Compound	System	Theory	Remark	Ground-state Bader charge of Cu [e]	Bader charge on core-ionised Cu, counting the hole's positive charge [e]	Difference between the highest and lowest initial-state Cu 2p3/2 shifts of like atoms [eV]
clean Cu(100) surface	surface Cu atom (bonded to 8 Cu, and to C of the adsorbate; 0.1 Å above the adsorbate-free surface's top heavy atom; one of 3 alike) beside intact adsorbed Ru(EtCp)2, coverage 0.99 per nm²	r²SCAN on r²SCAN+rVV10 geometries	partly dissociated, with a bond stretched by over 18%	0.13	0.61	0.18